formula  space group  functional  electronic density of states at the Fermi level N(E<sub>F</sub>) [per eV per atom]
monoclinic Ag3IrCl6F2  #12  DFT-r2SCAN  0.52
La3RhAl3Ge2  P-62m  DFT-r2SCAN  0.30
ScMg2Ge  P4/mmm  DFT-r2SCAN  0.34
La<sub>2</sub>AuGa<sub>3</sub>  Pmm2  DFT-r2SCAN  0.65
Li4RhPdCd2  P-4m2  DFT-r2SCAN  0.34
TiVCAs  P6<sub>3</sub>mc  DFT-r2SCAN  0.20
SrNiC  P4/nmm  r2SCAN+rVV10  0.45
Mg4Pd4Pt5  I4/m  DFT-r2SCAN  0.49
Ti<sub>2</sub>MnGa<sub>2</sub>  P4/mbm  DFT-r2SCAN  0.80
Ba<sub>2</sub>AsTe<sub>5</sub>  Cm  r2SCAN+rVV10  0.28
Y8GaTe4Se3  R-3m  r2SCAN+rVV10  0.29
Co<sub>5</sub>ZnGe<sub>3</sub>  P6<sub>3</sub>/mcm  DFT-r2SCAN  0.44
YbTl<sub>3</sub>  Pm-3m  DFT-r2SCAN  0.65
Pd<sub>8</sub>Al<sub>21</sub>  I4<sub>1</sub>/a  DFT-r2SCAN  0.23
RuSnSb<sub>6</sub>  C2/m  r2SCAN+rVV10  0.30
ordered Mg<sub>1.5</sub>Zn<sub>3.5</sub>Cu  R-3m  DFT-r2SCAN  0.19